{"formula": "Ge₃Si", "sg": "#148", "case": "point defect Mn_Si, 1 in 16", "xc": "DFT (r2SCAN)", "substitution energy [eV]": 0.37}
{"formula": "MoN", "sg": "#194", "case": "point defect As_Mo (site 1 of 2), 1 in 16", "xc": "PET-MAD-S 1.6 (machine-learned potential)", "substitution energy [eV]": 3.09}
{"formula": "Ba₃CaFe₂O₉", "sg": "#164", "case": "point defect Al_Fe, 1 in 4", "xc": "r²SCAN+rVV10", "substitution energy [eV]": -1.69}
{"formula": "Hf₉TiIn₂", "sg": "#123", "case": "point defect Zr_Hf (site 2 of 4), 1 in 18", "xc": "MACE-MPA-0 (machine-learned potential)", "substitution energy [eV]": -0.13}
{"formula": "CaMg3C4O12", "sg": "R32", "case": "S substituting for O (site 2 of 3), 1 in 24", "xc": "hybrid DFT (HSE06)", "substitution energy [eV]": 4.32}
{"formula": "Ca₄Bi₂O", "sg": "#139", "case": "point defect S_O, 1 in 5", "xc": "DFT (r2SCAN)", "remark": "doubtful", "substitution energy [eV]": 2.19}
{"formula": "Co₂NiAg", "sg": "#123", "case": "point defect Pd_Ni, 1 in 8", "xc": "DFT (r2SCAN)", "substitution energy [eV]": -0.20}
{"formula": "Cd₄Zn₃SeTe₆", "sg": "#160", "case": "point defect Bi_Te (site 3 of 6), 1 in 18", "xc": "DFT (PBEsol)", "substitution energy [eV]": 1.81}
{"formula": "Li₄TeO₅", "sg": "#2", "case": "point defect F_O (site 5 of 5), 1 in 20", "xc": "DFT (r2SCAN)", "substitution energy [eV]": -0.18}
{"formula": "Fe₃CoPtNi₃", "sg": "#99", "case": "point defect Li_Ni (next to 4 Fe, 4 Ni and 4 Pt), 1 in 12", "xc": "DFT (r2SCAN)", "substitution energy [eV]": -0.18}
{"formula": "Sc₂CrIr₅B₂", "sg": "#127", "case": "point defect Mo_Cr, 1 in 4", "xc": "SevenNet-0 (machine-learned potential)", "substitution energy [eV]": -0.18}
{"formula": "VIr₂Zn", "sg": "#123", "case": "point defect Ga_Zn, 1 in 8", "xc": "hybrid DFT (HSE06)", "substitution energy [eV]": -0.62}
{"formula": "Ca₂RuSi₂", "sg": "#12", "case": "point defect Ga_Si (3-fold site), 1 in 12", "xc": "DFT (PBEsol)", "substitution energy [eV]": 0.69}
{"formula": "Ru2CoCu2Al5", "sg": "P4mm", "case": "Fe substituting for Co, 1 in 4", "xc": "DFT (PBEsol)", "substitution energy [eV]": 0.37}
{"formula": "fergusonite LuTaO₄", "sg": "#15", "case": "point defect P_O (3-fold site), 1 in 16", "xc": "DFT (LDA)", "remark": "doubtful: it includes the strain energy of another functional's geometry", "substitution energy [eV]": 8.25}
{"formula": "HfIr₅Al₄", "sg": "#123", "case": "point defect Ag_Ir (13-fold site), 1 in 20", "xc": "hybrid DFT (HSE06)", "remark": "doubtful: it includes the strain energy of another functional's geometry", "substitution energy [eV]": 2.57}
{"formula": "ThSiSe", "sg": "#139", "case": "point defect In_Si, 1 in 10", "xc": "hybrid DFT (HSE06)", "remark": "doubtful", "substitution energy [eV]": 0.54}
{"formula": "Ba₂Ta₅O₉", "sg": "#123", "case": "point defect N_O (site 1 of 4), 1 in 18", "xc": "DFT (PBEsol)", "substitution energy [eV]": 1.65}
{"formula": "L12 PtCu₃", "case": "point defect Sn_Pt, 1 in 8", "xc": "PET-OMat-S (machine-learned potential)", "substitution energy [eV]": 0.46}
{"formula": "Zr₅Ge₃", "sg": "#69", "case": "point defect Si_Ge (9-fold site), 1 in 12", "xc": "GAM", "remark": "doubtful: it includes the strain energy of another functional's geometry", "substitution energy [eV]": -0.77}
{"formula": "Cd₂Zn₃O₅", "sg": "#166", "case": "point defect Hg_Cd, 1 in 8", "xc": "PET-OMat-S (machine-learned potential)", "substitution energy [eV]": 1.90}
{"formula": "PtTe₂", "sg": "#164", "case": "point defect Fe_Pt, 1 in 9", "xc": "hybrid DFT (HSE06)", "substitution energy [eV]": 1.64}
{"formula": "Ni5GaAs", "sg": "P4/mmm", "case": "Si substituting for As, 1 in 4", "xc": "DFT (PBEsol)", "substitution energy [eV]": -0.43}
{"formula": "Ba₂RuInO₆", "sg": "#225", "case": "point defect Hg_In, 1 in 4", "xc": "TM", "remark": "not the ground state; doubtful: it includes the strain energy of another functional's geometry", "substitution energy [eV]": 4.39}